InGaZnO4 (amorphous, quench rate = 270 K/ps), O atom (bonded to 1 In, 1 Ga and 1 Zn; 3.18 Å from the defect) at an O vacancy (charge 0; the missing O was bonded to 3 In and 1 Ga; nearest metals In at 1.5 Å, In at 2.1 Å, In at 2.4 Å, Ga at 2.8 Å and In at 3.7 Å); HSE06 on r2SCAN geometries (remark: such values missed their lab check; a learned potential made the glass); quadrupole coupling C_Q of ¹⁷O 4.46 MHz
Ni(Me-amd)2 adsorbed on Ni/Si-terminated NiSi(111), Me-amd: N,N'-dimethylacetamidinate; optB88-vdW//rev-vdW-DF2 (remark: the same calculation in rev-vdW-DF2 missed its lab check on binding energies); harmonic free energy of adsorption at 10 Pa (200 °C) -3.11 eV; harmonic free energy of adsorption at 10 Pa (300 °C) -2.74 eV; harmonic free energy of adsorption at 10 Pa (400 °C) -2.37 eV
one H atom filling a single Si vacancy in the uppermost plane of the Co/Si-terminated CoSi (100) facet, H sits at the side of the vacancy, whose formation is included; BEEF-vdW on rescaled rev-vdW-DF2 geometries (remark: the same calculation in rev-vdW-DF2 missed its lab check on pure metals; run without spin, though it may be magnetic); segregation energy (from the like site 4.4 Å deep, negative if this site is favored) -0.57 eV
amorphous SiO2 bearing 4.1 OH groups per square nanometer, N atom (in a molecule with no bond to the surface; bonded to 2 H and N; accepting 2 H bonds from O; one of 2 alike) of intact adsorbed N2H4, θ = 0.69 nm⁻²; r2SCAN on r2SCAN+rVV10 geometries (remark: one small patch, and a learned potential made the glass; the surface is metastable, as it has a lower form); Bader charge of N (ground state) -0.79 e; Bader charge of N (with the core hole, counting its charge) -0.91 e; adsorbate's gain of Bader electrons with the core hole (which overstates the charge transfer) 0.12; range of the initial-state N 1s shifts over the like atoms (highest less lowest) 0.08 eV